DFT results

r²SCAN gives CuInRh2Sc4 [R-3m, no. 166] a number of electrons in occupied 5s states per In atom of 1.2, a band center ε_5s − E_F of occupied In states of -6.22 eV, a number of electrons in occupied 5p states per In atom of 2.7 and a band center ε_5p − E_F of occupied In states of -2.42 eV.
r²SCAN predicts that AuLa5Sn3 [P63/mcm, no. 193] has an average volume of lanthanum atoms by Bader partitioning of 25.9 Å3, an average volume of gold atoms by Bader partitioning of 30.0 Å3 and an average volume of tin atoms by Bader partitioning of 42.6 Å3.
r²SCAN gives Br2Cs3F6Sb [C2/m, no. 12] an electron effective mass along the b axis of 1.0 m_0, an effective mass of electrons along the crystallographic c axis of 1.1 m_0 and a conduction-band effective mass along a of 1.5 m_0.
r²SCAN gives Mg2Pt2Sn [Immm, no. 71] a rigidity modulus of 35.6 GPa, a Young's modulus E of 96.1 GPa, a Poisson's ratio of 0.35, a mass per unit volume of 9.89 g/cc, a modulus of hydrostatic compression of 96.8 GPa and a universal anisotropy index A^U of 3.7.
r²SCAN predicts that Au3Ti4W [P4/mmm, no. 123] has a resistivity × MFP, worst axis of 19.3 ×10⁻¹⁶ Ω m² and a transport spin polarization P_t of -33 %.
r²SCAN predicts that Au4Sn4Sr3 [Immm, no. 71] has a number of electrons in occupied 5d states per Au atom of 9.7, a band center ε_5d − E_F of occupied Au states of -4.77 eV, a number of electrons in occupied 5s states per Sn atom of 1.6, a band center ε_5s − E_F of occupied Sn states of -7.26 eV, a number of electrons in occupied 5p states per Sn atom of 3.2 and a band center ε_5p − E_F of occupied Sn states of -2.66 eV.
r²SCAN predicts that Fe3AlC [R-3m] has a formation energy from the elements of 0.0 eV per atom.
r²SCAN predicts that Al3La2Pd [R-3m, no. 166] has an ε_2 at 0.5 eV excluding the intraband (Drude) term of 43, an ε_2 at 0.75 eV excluding the intraband (Drude) term of 38, an ε_2 at 1 eV excluding the intraband (Drude) term of 47, an ε_2 at 1.25 eV excluding the intraband (Drude) term of 43, an ε_2 at 1.5 eV excluding the intraband (Drude) term of 33 and an ε_2 at 2 eV excluding the intraband (Drude) term of 23.
r²SCAN predicts that NiPdW [Cmcm, no. 63] has a dip position in the reflection spectrum of 740 nm and a minimum reflectance of the dip of 57 %.
r²SCAN predicts that InPtV6 [Pm-3, no. 200] has a magnetic moment of 0.0 μB/atom.
r²SCAN gives CuNi4Si [C2/m, no. 12] a closest Ni–Si contact distance of 2.31 Å and a closest Ni–Cu contact distance of 2.44 Å.
r²SCAN predicts that Mn5Nb4W [P4/mmm, no. 123] has an ε_2 at 3 eV excluding the intraband (Drude) term of 28 and an ε_2 at 5 eV excluding the intraband (Drude) term of 19.
r²SCAN gives Ca3Pd4Sb2 [C2/m, no. 12] a formation energy from the elements of -0.9 eV per atom.
r2SCAN + SOC gives Na2SeO4 [Fddd] a SOC-induced valence-band spin splitting of 0.00 meV, a valence-band spin-splitting strength α_v of 0.00 eV Å, a magnitude of the conduction-band spin splitting of 0.00 meV and a conduction-band spin-splitting coefficient α of 0.00 eV Å.
r²SCAN gives AcHS [P63/mmc, no. 194] an EFG tensor eigenvalue V_zz for S of 0.24 ×10²¹ V/m², an EFG asymmetry (S) of 0.00, a magnitude of the S quadrupole coupling constant of 0.397 MHz and a highest S NQR frequency of 0.198 MHz.
HSE gives HSe2U [R3m, no. 160] a theoretical E_g (direct) of 1.89 eV.
r²SCAN gives CaGa4NiRh2 [R-3m, no. 166] a number of electrons in occupied 4p states per Ga atom of 2.2 and a band center ε_4p − E_F of occupied Ga states of -3.58 eV.
r²SCAN gives Ir9La2Y [R-3m, no. 166] an unscreened Drude plasma energy of 2.99 eV, a minimum Drude plasma frequency over polarization directions of 2.93 eV, a plasmonic figure of merit −ε′/ε″ at 633 nm of 0.21, a solar absorptance α_s (opaque) of 37 %, a T_lum (film thickness 10 nm) of 17 % and a spectral width of the hyperbolic regime of 0.00 eV.
r2SCAN+U predicts that Li2CrP2O7 [P21] has a magnetic polarization J of 0.32 T.
r²SCAN predicts that YZn17Zr [R3m, no. 160] has a formation energy from the elements of -0.2 eV per atom.
r²SCAN gives CoNi2Si [P21/m, no. 11] an ω_p of 4.64 eV, an RMS Fermi velocity of 3.38 ×10⁵ m/s, a ρλ of 9.94 ×10⁻¹⁶ Ω m², an ω_p,min of 4.21 eV, a largest intraband plasma frequency of 5.34 eV and a resistivity–mean free path product along the best axis of 7.91 ×10⁻¹⁶ Ω m².
r2SCAN+rVV10 gives BaHgGa2Br8 [R-3] a formation energy from the elements of -1.2 eV per atom.
r²SCAN predicts that As2Pd7SnTe2 [I4/mmm, no. 139] has an ε_2 at 0.5 eV excluding the intraband (Drude) term of 35, an ε_2 at 0.75 eV excluding the intraband (Drude) term of 42, an ε_2 at 1 eV excluding the intraband (Drude) term of 45, an ε_2 at 1.25 eV excluding the intraband (Drude) term of 46, an ε_2 at 1.5 eV excluding the intraband (Drude) term of 39 and an ε_2 at 2 eV excluding the intraband (Drude) term of 22.
r²SCAN gives RuV4W [Cmmm, no. 65] a mean imaginary dielectric constant ε₂ due to interband transitions at wavelengths of 800 to 2500 nm of 47.
r2SCAN+U shifted to the HSE06 gap gives Co3MgO13P3 [P-1, no. 2] a refractive index n for 589 nm light polarised at 30° to the c axis of 2.06, a refractive index at 589 nm in a direction 34° from the a axis of 2.24 and a refractive index for 589 nm light polarised at an angle of 45° to the b-axis of 2.33.
r²SCAN gives Cu4Ag3Au2 [C2/m] an unscreened Drude plasma energy of 7.98 eV, a minimum Drude plasma frequency over polarization directions of 7.70 eV, a plasmonic figure of merit −ε′/ε″ at 633 nm of 2.2, a solar absorptance α_s (opaque) of 18 %, a T_lum (film thickness 10 nm) of 46 % and a spectral width of the hyperbolic regime of 0.00 eV.
r2SCAN+rVV10 gives NiS6V2 [C2/m, no. 12] a real part ε_1 of the complex permittivity for 633 nm light of 11 and an imaginary permittivity ε″ at 633 nm of 12.
r2SCAN+rVV10 gives Ba3In2Sb4 [C2/c] a number of electrons in occupied 5p states per Ba atom of 6.0, a centroid of the occupied Ba 5p PDOS (E_VBM = 0) of -13.92 eV, a number of electrons in occupied 5s states per In atom of 1.1, a centroid of the occupied In 5s PDOS (E_VBM = 0) of -6.10 eV, a number of electrons in occupied 5p states per In atom of 2.0 and a number of electrons in occupied 5s states per Sb atom of 1.7.
r2SCAN + SOC predicts that B4Bi2O10Sr [P-1, no. 2] has a SOC-induced valence-band spin splitting of 0.00 meV, a valence-band spin-splitting strength α_v of 0.00 eV Å, a magnitude of the conduction-band spin splitting of 0.00 meV and a conduction-band spin-splitting coefficient α of 0.00 eV Å.
r2SCAN+rVV10 gives C10H10Cl2N2 [C2/c, no. 15] an effective electron mass at 9° to the a* axis of 6.8 m_0, an electron effective mass along the b axis of 7.3 m_0 and an effective electron mass at 9° to the c direction of 14 m_0.
r2SCAN+rVV10 gives C12H14CoN4O4S2 [P-1] an average volume of cobalt atoms by Bader partitioning of 9.1 Å3, an average volume of carbon atoms by Bader partitioning of 11.0 Å3, an average volume of oxygen atoms by Bader partitioning of 15.3 Å3, an average volume of nitrogen atoms by Bader partitioning of 13.3 Å3, an average volume of hydrogen atoms by Bader partitioning of 4.7 Å3 and an average volume of sulfur atoms by Bader partitioning of 33.3 Å3.
r²SCAN gives Ti2CrGe2 [P4/mbm] an ω_p of 2.83 eV, an RMS Fermi velocity of 2.65 ×10⁵ m/s, a ρλ of 17.2 ×10⁻¹⁶ Ω m², an ω_p,min of 2.52 eV, a largest intraband plasma frequency of 3.36 eV and a resistivity–mean free path product along the best axis of 13.6 ×10⁻¹⁶ Ω m².